optB88-vdW run on RuCuAl4 [I422], [110] axis strained by +1%, remaining dimensions unchanged finished: calculated band gap = 0.00 eV
PBE0@PBE run on LuF3 [P-3m1] finished: calculated band gap = 10.77 eV
DFT-PBE run on SrSnPCl [R3m] (remark: doubtful: it includes the strain energy of another functional's geometry) finished: formation energy = -1.20 eV/atom
DFT-PBE run on Ag6STeCl2 [C2] finished: volume = 24.6 Å³/atom
DFT-PBEsol run on CsAu [Pm-3m] finished: calculated smallest direct gap = 1.346 eV
r2SCAN+rVV10 run on TaNbP2 [P-6m2], at 4 GPa finished: density of states within about 0.2 eV of the Fermi level = 0.148 states/eV per atom
DFT-PBEsol run on Ga3AsSb2 [Imm2] finished: volume = 26.6 Å³/atom
DFT-PBEsol run on GaAlPSb [R3m] (remark: without LO-TO splitting) finished: highest zone-center phonon frequency = 378 cm-1
DFT-PBE run on SrZrO3 [P4mm], under 3 GPa pressure finished: change in volume = -2.099 %
SevenNet-l3i5 (machine-learned potential) run on Y2LuScO6 [R3], ordered, space group R3, 100% unlike pairs finished: volume = 13.7 Å³/atom
DFT (LDA) run on LaInO3 [P3m1] finished: density = 7.236 g/cm³, mean distance to the nearest neighbour = 2.238 Å, lattice constant a = 3.713 Å, lattice constant c = 5.798 Å, mean distance from the In site to its 4 nearest neighbours = 2.148 Å
DFT-PBE run on ordered BeTe0.5S0.5 [P-4m2] finished: static dielectric constant = 8.5
revPBE run on MgLa2TiO6 [R-3] finished: formation energy = -3.19 eV/atom
LDA (VWN) run on In2AlSb3 [P-3m1] finished: density of states within about 0.2 eV of the Fermi level = 0.582 states/eV per atom
DFT-PBE run on Mn3Ru3AsP2 [P-62m] finished: volume = 13.9 Å³/atom
PET-OMat-S (machine-learned potential) run on MgCdSSe [R3m], +1.2% uniaxial strain along [0001] finished: volume = 26.6 Å³/atom
DFT (LDA) run on TiMg [Pm-3m] finished: calculated band gap = 0.00 eV
DFT-PBEsol run on Ga2AlP3 [I-4m2], under uniaxial strain of -0.5% in the [100] direction finished: volume = 20.2 Å³/atom
DFT-PBEsol run on MgLaLuSe4 [I4mm] finished: formation energy = -1.40 eV/atom
DFT-r2SCAN run on Al3B5Sb8 [P3m1] finished: density of states within about 0.4 eV of the Fermi level = 0.351 states/eV per atom
r2SCAN+D3(BJ) run on InBN2 [R3] (remark: doubtful) finished: density of states within about 0.4 eV of the Fermi level = 0.049 states/eV per atom
DFT-PBE run on CdZnTe2 [Pmn21] finished: calculated band gap = 0.72 eV
r2SCAN+rVV10 run on ordered GeSe0.75Te0.25 [Pm] finished: lattice constant a = 4.581 Å, lattice constant b = 3.892 Å, lattice constant c = 11.20 Å, density = 5.450 g/cm³, mean distance to the nearest neighbour = 2.571 Å, β of the conventional cell = 90.14 °
DFT (LDA) run on ordered W0.25Mo0.75N [Imm2], [001] axis strained by -3.6%, remaining dimensions unchanged finished: mean distance to the nearest neighbour = 2.119 Å, shortest distance from Mo to its first shell of neighbours = 2.118 Å, longest distance from Mo to its first shell of neighbours = 2.166 Å
EAM (force field) run on FePd9 [P-6m2] finished: lowest optical phonon at the zone centre (negative if imaginary) = 25.37 cm⁻¹
DFT-PBE run on brownmillerite Sr2In2O5 [Ima2], -3% uniaxial strain along [001] finished: longest distance from O to its first shell of neighbours = 2.135 Å, mean transverse strain = 0.868 %
DFT-r2SCAN run on MoSe2, sheet, +1.5% biaxial strain in its plane finished: electron affinity = 4.27 eV
DFT-PBE run on Hf4RhNi [F-43m] finished: net magnetic moment = 0.00 μB/atom
DFT-PBEsol run on MoSSe [P63mc] (remark: doubtful: it includes the strain energy of another functional's geometry) finished: formation energy = -0.87 eV/atom
DFT (LDA) run on CrNiAs [P-62m], under uniaxial strain of -0.75% in the [11-20] direction finished: mean transverse strain = 0.246 %
HSE06@PBE run on PbSiCl6 [C2] finished: calculated band gap = 4.57 eV
DFT-PBE run on MnFeNi2 [P4/mmm] finished: net magnetic moment = 0.00 μB/atom